crystal & symmetry & system & method & Ca vacancy migration barrier from a machine-learned potential [eV] \\
\hline
CaY$_{2}$Se$_{4}$ & Imma & ion: Ca, by: vacancy & the learned potential PET-MAD (on structures that it relaxed and DFT didn't) & 0.63 \\